First-principles data

Q: What does PBEsol on HSE06 geometries give for a palladium substitutional on zirconium (Pd(Zr)) in monoclinic ZrO2 (P21/c) (charge +2, spin 1, about C1 symmetry, nucleus: Zr with 7 O at 2.03 to 2.33 Å, 2.33 Å from the atom with the most spin) (remark: hardly checked against measurements for such a metal; a lower, rearranged state exists; the isotropic part is numerically unsure by about 3 MHz; the isotropic part lacks core polarization)?
A: The ⁹¹Zr isotropic hyperfine coupling constant is 7.04 MHz.

Task: estimate the DD-PBE0 on HSE06 geometries result for an oxygen vacancy defect complexed with a tungsten substitutional on hafnium (Vac(O)–W(Hf)) in ordered Hf0.5Zr0.5O2 (Pc) (polar orthorhombic phase, Hf and Zr in alternate (001) planes, charge 0, spin 1, on the O site with 2 Hf and 2 Zr at a mean 2.19 Å, about C1 symmetry, nucleus: Zr with 6 O at 2.07 to 2.21 Å, 3.33 Å from the atom with the most spin) (remark: hardly checked against measurements for such a metal; the isotropic part is numerically unsure by about 3 MHz; the isotropic part lacks core polarization).
Answer: ⁹¹Zr isotropic hyperfine coupling constant 13.4 MHz